Compound & Symmetry & Case & Functional & Remark & Result \\
\hline
amorphous InGaZnO₄ & - & O atom (neighbours Ga at 1.84 Å (which has 3 O), Zn at 1.95 Å (5 O), Zn at 1.98 Å (5 O); 2.53 Å from the defect) at an O vacancy (charge 0; the missing O was bonded to 1 In, 1 Ga and 2 Zn; nearest metals Ga at 1.5 Å, Zn at 1.7 Å, In at 2.3 Å, Zn at 2.6 Å and Zn at 3.3 Å) & LAK ΔSCF on r2SCAN geometries & not checked against measurements; a learned potential made the glass & O 1s XPS binding energy shift vs. the mean over O atoms in the defect-free film -1.04 eV \\
amorphous Hf0.5Zr0.5O2 on amorphous SiO2 & - & O atom (bonded to 1 Si at 1.65 Å and 2 Hf at 2.07 to 2.27 Å; 0.1 Å into the amorphous SiO2 from the interface) in a stack & PBEsol ΔSCF on HSE06 geometries & atoms' shifts narrowly missed their lab check; one small model of the interface; includes this model's interface dipole & O 1s binding energy shift relative to the average inside the amorphous Hf₀.₅Zr₀.₅O₂ 0.98 eV; O 1s XPS shift (initial-state part, referenced to the average peak position inside the amorphous Hf₀.₅Zr₀.₅O₂ film) 0.20 eV; O 1s binding-energy shift due to final-state effects (reference: average line inside the amorphous Hf₀.₅Zr₀.₅O₂ film) 0.78 eV \\
a-InZnO (In:Zn = 1:5) & - & O atom (neighbours Zn at 1.93 Å (which has 4 O), Zn at 1.96 Å (4 O), In at 2.12 Å (5 O); 2.46 Å from the defect) at interstitial H (charge -1; as H on metal; nearest metals Zn at 1.6 Å, Zn at 1.7 Å, Zn at 2.7 Å, Zn at 2.8 Å and In at 2.8 Å) & LAK ΔSCF on r2SCAN geometries & not checked against measurements; a learned potential made the glass; usually not the lowest form at this charge; without the cell's charged background, about 0.2 eV higher per unit of positive charge & O 1s XPS binding energy shift vs. the mean over O atoms in the defect-free film -0.41 eV \\
SiO2 on Si(001) under 1.5% biaxial tension & - & O atom (bonded to 2 Si at 1.63 to 1.68 Å with an angle of 121°; 3.3 Å from the defect's centre; 0.5 Å into the Si from the interface) at a Si dangling bond (backed by three Si, a model of the Pb1 centre) (charge 0; spin moment 1 μB; 1.1 Å into the Si from the interface) in a stack & PBEsol ΔSCF on HSE06 geometries & atoms' shifts narrowly missed their lab check; one small model of the interface; the mean of any spin-split line; includes this model's interface dipole & O 1s binding energy shift relative to the average inside the defect-free amorphous SiO₂ -1.56 eV \\
amorphous multicomponent oxide with In, Ga and Zn cations in a mole ratio of 1:4:1 & - & O atom (neighbours Ga at 1.83 Å (which has 5 O), Ga at 1.86 Å (4 O), Zn at 2.06 Å (5 O)), pristine, quenched model 1 & LAK ΔSCF on r2SCAN geometries & not checked against measurements; a learned potential made the glass & O 1s XPS binding energy shift vs. the mean over O atoms in the defect-free film -0.25 eV \\
a-SiO₂ (4.1 Si-CH₃/nm²) & - & O atom (in a molecule with no bond to the surface; bonded to C and Si; one of 3 alike) of intact adsorbed Si(nPr)(OMe)3, at a coverage of 0.69/nm² & HSE06 ΔSCF on r2SCAN+rVV10 geometries & not checked against measurements; one small patch, and a learned potential made the glass & core-level O 1s binding-energy shift (relative to O bonded to C and Si in gaseous Si(nPr)(OMe)3) -0.61 eV \\
amorphous multicomponent oxide with In, Ga and Zn cations in a mole ratio of 1:2:1 & - & O atom (of a hydroxyl; neighbours Ga at 1.85 Å (which has 4 O), Zn at 1.95 Å (4 O); H at 1.008 Å; 1.01 Å from the defect) at interstitial H (charge -1; as a hydroxyl; nearest metals Zn at 2.4 Å, Ga at 2.5 Å, Zn at 2.6 Å, Ga at 2.7 Å and Zn at 2.7 Å) & LAK ΔSCF on r2SCAN geometries & a learned potential made the glass; it may ionize in a larger cell; metals trap two of the electrons, and in HSE06 such forms are almost never as stable as charge +1; without the cell's charged background, about 0.2 eV higher per unit of positive charge & O 1s XPS binding energy shift vs. the mean over O atoms in the defect-free film 0.43 eV \\
OZn & - & defect pair of a copper-for-zinc substitution and a fluorine-for-oxygen substitution, charge 0, atom: O with 3 Zn at 1.93 to 1.94 Å and 1 Cu at 2.18 Å, 2.2 Å from the defect & r2SCAN ΔSCF & such values missed their lab check & O 1s core-electron binding energy shift (ΔCEBE) relative to the pristine lattice -0.62 eV; initial-state component of the oxygen 1s XPS chemical shift, referenced to the defect-free host -0.48 eV; screening contribution to the O 1s binding-energy shift with respect to the pristine crystal -0.14 eV \\
amorphous multicomponent oxide with In, Ga and Zn cations in a mole ratio of 2:1:2 & - & O atom (neighbours Zn at 1.97 Å (which has 4 O), In at 2.13 Å (6 O), Zn at 2.13 Å (4 O), In at 2.15 Å (5 O); 2.89 Å from the defect) at an O vacancy (charge +2; the missing O was bonded to 2 Ga and 1 Zn; nearest metals Zn at 2.1 Å, Ga at 2.3 Å, Ga at 2.8 Å, Zn at 3.1 Å and In at 3.1 Å) & r2SCAN ΔSCF & not checked against measurements; a learned potential made the glass; without the cell's charged background, about 0.2 eV higher per unit of positive charge & O 1s XPS binding energy shift vs. the mean over O atoms in the defect-free film -0.38 eV \\
SiO₂/4H-SiC (polar faces, model 4) & - & O atom (bonded to 2 Si at 1.63 to 1.64 Å with an angle of 133°; 5.0 Å into the amorphous SiO2 from the interface at the Si face (0001) of 4H-SiC) in a stack & PBEsol ΔSCF on HSE06 geometries & atoms' shifts narrowly missed their lab check; one small model of the interface & O 1s binding energy shift relative to the average inside the amorphous SiO₂ -0.10 eV; O 1s XPS shift (initial-state part, referenced to the average peak position inside the amorphous SiO₂ film) -0.05 eV; O 1s binding-energy shift due to final-state effects (reference: average line inside the amorphous SiO₂ film) -0.05 eV \\
HfZrO4 & Pc & Si on Hf's site next to a vacancy of O, polar orthorhombic phase, Hf and Zr in alternate (001) planes, charge 0, on the O site with 2 Hf at 2.04 to 2.13 Å and 1 Zr at 2.17 Å, atom: O with 1 Si at 1.69 Å and 2 Zr at 2.12 to 2.25 Å, 1.7 Å from the defect & PBEsol ΔSCF on r2SCAN geometries & such values missed their lab check & O 1s XPS chemical shift vs. the equivalent site in the defect-free crystal 0.75 eV; O 1s core-level binding energy shift relative to the average over O sites in the perfect crystal 0.53 eV \\
amorphous HfO2 with 6.7 OH per nm² & - & O atom (bonded to H and C, and to Hf of the surface) of intact adsorbed CF3COOH, coverage 0.84 per nm² & r2SCAN ΔSCF on r2SCAN+rVV10 geometries & not checked against measurements; one small patch, and a learned potential made the glass; at best metastable, as a reacted form is lower; a bond of the surface opens & ΔBE(O 1s) vs. O bonded to H and C in CF₃COOH(g) -3.75 eV; initial-state part of the O 1s shift (relative to O bonded to H and C in gaseous CF3COOH) -1.70 eV; final-state (screening) part of the O 1s shift (relative to O bonded to H and C in gaseous CF3COOH) -2.05 eV \\
amorphous Al2O3 between TiN(001) electrodes with 5.2 more O per nm² & - & O atom (bonded to 2 Al at 1.78 to 1.80 Å and 1 Ti at 2.03 Å; 3.0 Å from the defect's centre; 2.1 Å into the amorphous Al2O3 from the electrode's outer plane) at an N vacancy (in the electrode's outer plane) in a stack & r2SCAN ΔSCF & atoms' shifts narrowly missed their lab check; one small model of the interface; the stack has a lower, rebuilt form; includes a wider rearrangement of the stack; atoms move off their sites; the shift's zero is unsure by a few tenths of an eV & O 1s BE shift (reference: mean peak position in defect-free amorphous Al₂O₃, 3–5.5 Å from the metal) 0.40 eV \\
bare Cu(111) & - & O atom (bonded to C, and to Cu of the surface) of intact adsorbed HCOOH, coverage 1.14 per nm² & r2SCAN ΔSCF on r2SCAN+rVV10 geometries & not checked against measurements & BE(O 1s) + Φ(adsorbate-free surface) − BE(O 1s, O bonded to C in HCOOH gas) -1.75 eV; initial-state contribution to the O 1s core-level shift relative to O bonded to C in gas-phase HCOOH, with the work function of the adsorbate-free surface added 1.59 eV; final-state effect on the O 1s core-electron binding energy shift from O bonded to C in gaseous HCOOH, with energy scales aligned by adding the adsorbate-free surface's work function -3.34 eV \\
a-HfO₂ on a-InGa₃Zn₂O₈ & - & O atom (bonded to 1 Zn at 2.06 Å and 3 Hf at 2.15 to 2.20 Å; 4.7 Å from the defect's centre; 2.6 Å into the amorphous HfO2 from the interface) at an O vacancy (charge +2; 5.8 Å into the amorphous HfO2 from the interface) in a stack & r2SCAN ΔSCF on HSE06 geometries & atoms' shifts narrowly missed their lab check; one small model of the interface & O 1s core-level shift (CLS) referenced to the same atom in the defect-free cell 0.91 eV \\
amorphous In-Ga-Zn oxide (In:Ga:Zn = 1:1:4) & - & O atom (neighbours Ga at 1.84 Å (which has 4 O), Zn at 1.99 Å (4 O), Zn at 2.02 Å (4 O)), defect-free, quenched sample 1 & HSE06 ΔSCF on r2SCAN geometries & not checked against measurements; a learned potential made the glass & O 1s XPS binding energy shift vs. the mean over O atoms in the defect-free film -0.31 eV \\